Computed values

a bilayer of α-In2Se3 (fourfold side up) on α-In2Se3 (fourfold side down) sliding from AbBcA BcAaB to AbBcA CaBbC stacking, sites lettered from the bottom, anions in capitals by r2SCAN+rVV10 (remark: not checked against measurements; a change to the β form may be easier than sliding) -> sliding barrier (out of AbBcA BcAaB stacking) 24.57 meV per unit cell, sliding barrier per area (out of AbBcA BcAaB stacking) 1.749 meV/Å², sliding barrier (out of AbBcA CaBbC stacking) 18.84 meV per unit cell
bilayer of α-In2Se3-type Ga2S3 (fourfold side down) on α-In2Se3-type Ga2S3 (fourfold side up) sliding from AcBbA BaAcB to AcBbA CbBaC stacking, bottom-up stacking notation, uppercase anions by optB86b-vdW (remark: not checked against measurements; sensitive to the choice of valence shells; a change to the β form may be easier than sliding) -> sliding barrier (out of AcBbA CbBaC stacking) 15.62 meV per unit cell, sliding barrier per area (out of AcBbA CbBaC stacking) 1.384 meV/Å², sliding barrier (out of AcBbA BaAcB stacking) 13.12 meV per unit cell